* BiCrSb14Te24 (Cm): r2SCAN+rVV10 bulk modulus 30 GPa
* tetragonal MgNiMnO4 (P4122, tetragonal): r2SCAN+U bulk modulus 178 GPa